DFT results

formula	system	method	result
TS2 for the aqueous H$_{3}$PO$_{4}$ cleavage of the Hf-N bond in the HfF$_{3}$-NH$_{2}$ cluster modelling an oxidized Hf nitride surface	3 further explicit waters, etchant at 1 mol/L, a path on which the metal first binds the new group; at this point: Hf-N breaks	B3LYP-D4/C-PCM	Hf–N_LG distance (LG: leaving group) 3.018 angstrom; imaginary frequency magnitude 163 cm-1
transition state of the gas-phase ligand exchange Hf(N(CH3)2)4 + SiH2I2 → Hf(N(CH3)2)3I + SiH2IN(CH3)2	on the singlet potential energy surface	ωB97X-D3(BJ)	r_Hf–N (breaking bond) 2.28 angstrom; Mayer bond order of the breaking Hf–N bond 0.48; r_Si–I (breaking bond) 2.61 angstrom; Mayer bond order of the breaking Si–I bond 0.88; incipient Hf–I bond distance 4.11 angstrom; Mayer bond order between the bond-forming Hf and I atoms 0.11